First-principles data

AuAl2 in Fm-3m by optB86b-vdW on r²SCAN geometries -> energy of formation -0.44 eV/atom; vs measured: formation enthalpy = -30.2 kcal/mol (298 K)
Ta₄N₅ in #87 by r²SCAN+rVV10 on rescaled r²SCAN geometries -> energy of formation -1.31 eV/atom
ScAl in Pm-3m by PBEsol on r²SCAN geometries -> energy of formation -0.47 eV/atom